{"compound": "Ti5Al11", "space_group": "Pmm2, orthorhombic", "method": "HSE06", "density of states within about 0.4 eV of the Fermi level [states/eV per atom]": 0.426}
{"compound": "PdAu4Ag3", "space_group": "I4/mmm, tetragonal", "system": "(1 0 0) facet, 8.1 Å thick", "method": "EAM (force field)", "surface energy [J/m2]": 1.10}
{"compound": "Ni", "space_group": "Fm-3m", "system": "(110) surface, 3.7 Å film", "method": "PBEsol", "mean distance to the nearest neighbour [Å]": 2.320, "distance between the film's outermost nuclei [Å]": 2.276, "shortest distance between two atoms [Å]": 2.276}
{"compound": "TiNi5Cu2", "space_group": "I4/mmm, tetragonal", "method": "LDA", "computed band gap [eV]": 0.00}